{"formula": "amorphous InGaZnO4", "case": "In atom (with a share of the trapped electrons; neighbours O at 2.10, 2.16, 2.25 and 2.26 Å; nearest metal Ga at 2.63 Å; 1.86 Å from the defect) at an O vacancy (charge 0; the missing O was bonded to 2 In and 1 Ga; nearest metals Ga at 1.7 Å, In at 1.9 Å, In at 2.7 Å, In at 3.5 Å and In at 3.6 Å)", "xc": "HSE06 ΔSCF on r2SCAN geometries", "remark": "not checked against measurements; a learned potential made the glass", "In 3d chemical shift in binding energy, referenced to the average of all In sites in the defect-free film [eV]": -0.71}